Calculated properties

## NaAgHgSiSeTe3 [P1]
PET-OMat-S (machine-learned potential) results
remark: doubtful: the cell and its end members may not have kept one structure
enthalpy of mixing ΔH_mix from the Cm end members Ag₂HgSiSeTe₃ and Na₂HgSiSeTe₃: 10.05 meV atom⁻¹